First-principles data

Compound  System  Method  σn at ε = 18% [GPa]  σn at ε = 18.75% [GPa]
fcc Cu Σ5(310)[001] symmetric tilt grain boundary with substitutional Au  GB doped with 1 Au per 0.20 nm², tension along z (GB normal) at 0 K, εxx = εyy = 0, 40-site bicrystal, min. width 3.6 Å, inter-GB distance 12 Å, εzz referred to the undoped bicrystal length, σzz > 0 for tension  DFT (r2SCAN)  16.9  17.0